CrTi3P6O24(10-14) slab [R3], no spin by r2SCAN (remark: may be polar) -> surface energy 1.04 J/m²
WAl6Sr4O16(101) slab [I-4] by r2SCAN (remark: may be polar) -> surface energy 1.30 J/m²
V4Hf3N8(10-11) slab [P63/mmc] by r2SCAN -> surface energy 2.23 J/m²
Al2Cd2Te5(101) slab [C2] by r2SCAN+rVV10 -> surface energy 0.52 J/m²